Simulation summary

r2SCAN+rVV10 gives AtCl3 [Cmc2_1] (remark: without LO-TO splitting) a highest-frequency Γ mode without LO–TO splitting of 320 cm^-1. r2SCAN gives Zr2InC MAX phase [P63/mmc] (remark: without LO-TO splitting) a highest-frequency Γ mode without LO–TO splitting of 565 cm^-1. r2SCAN+rVV10 predicts that RbKCa2Sb2 [P4mm] (remark: without LO-TO splitting) has a highest-frequency Γ mode without LO–TO splitting of 207 cm^-1. r2SCAN predicts that Cu2ZnO3 [Pmmn] (remark: without LO-TO splitting) has a highest-frequency Γ mode without LO–TO splitting of 570 cm^-1. r2SCAN predicts that Ba6Ru3O14 [P3] (remark: without LO-TO splitting) has a highest-frequency Γ mode without LO–TO splitting of 805 cm^-1. r2SCAN predicts that BeGeN2 [I-42d] (remark: without LO-TO splitting) has a highest-frequency Γ mode without LO–TO splitting of 786 cm^-1. r2SCAN+rVV10 gives K2MgSn2S6 [C2/m] (remark: without LO-TO splitting) a highest-frequency Γ mode without LO–TO splitting of 334 cm^-1. r2SCAN gives AgInS2 [R-3m] (remark: without LO-TO splitting) a highest-frequency Γ mode without LO–TO splitting of 377 cm^-1. r2SCAN predicts that K3PdH3 [P4_2/mnm] (remark: has imaginary modes; without LO-TO splitting) has a highest-frequency Γ mode without LO–TO splitting of 1789 cm^-1. r2SCAN+U gives ZnV2O4 [Cm] (remark: has imaginary modes; without LO-TO splitting) a highest-frequency Γ mode without LO–TO splitting of 682 cm^-1. r2SCAN gives AgCuVO4 [Pnma] (remark: without LO-TO splitting) a highest-frequency Γ mode without LO–TO splitting of 874 cm^-1. r2SCAN gives SrNb(PO4)2 [C2/m] (remark: has imaginary modes; without LO-TO splitting) a highest-frequency Γ mode without LO–TO splitting of 1196 cm^-1. r2SCAN+U gives olivine MgFeSiO4 (remark: without LO-TO splitting) a highest-frequency Γ mode without LO–TO splitting of 954 cm^-1. r2SCAN gives SnNb3O6 [P6_3/mcm] (remark: has imaginary modes; without LO-TO splitting) a highest-frequency Γ mode without LO–TO splitting of 668 cm^-1. r2SCAN predicts that perovskite YRuO3 (remark: without LO-TO splitting) has a highest-frequency Γ mode without LO–TO splitting of 629 cm^-1. r2SCAN+rVV10 gives Rb5Au3O2 [Pbam] (remark: without LO-TO splitting) a highest-frequency Γ mode without LO–TO splitting of 568 cm^-1. r2SCAN+rVV10 gives KMnP [P4/nmm] (remark: without LO-TO splitting) a highest-frequency Γ mode without LO–TO splitting of 297 cm^-1. r2SCAN predicts that Ta4AlC3 [P6_3/mmc] (remark: without LO-TO splitting) has a highest-frequency Γ mode without LO–TO splitting of 678 cm^-1. As measured, Ta4AlC3 (P63/mmc) has a highest zone-centre phonon of 685 cm⁻¹ (α, highest Raman-active mode, E1g, Raman spectroscopy). r2SCAN predicts that LaBi3Ti3O12 [Pc] (remark: without LO-TO splitting) has a highest-frequency Γ mode without LO–TO splitting of 850 cm^-1. r2SCAN predicts that dmitryivanovite (CaAl2O4) (remark: without LO-TO splitting) has a highest-frequency Γ mode without LO–TO splitting of 893 cm^-1. r2SCAN+rVV10 predicts that rock-salt LaP (remark: without LO-TO splitting) has a highest-frequency Γ mode without LO–TO splitting of 163 cm^-1. r2SCAN+rVV10 gives Ba5SnTe6 [C2/m] (remark: without LO-TO splitting) a highest-frequency Γ mode without LO–TO splitting of 117 cm^-1. r2SCAN gives LaMg2TaN4 [Pmn2_1] (remark: without LO-TO splitting) a highest-frequency Γ mode without LO–TO splitting of 840 cm^-1. r2SCAN+rVV10 gives RbIn3S5 [P2/m] (remark: without LO-TO splitting) a highest-frequency Γ mode without LO–TO splitting of 352 cm^-1.